Crystal, Space group, Theory, net spin moment [Bohr magnetons per atom]
CrCl2, Pnnm, r2SCAN+U+rVV10, 0.00
SnNb3Ti4, Im-3m, PBE, 0.00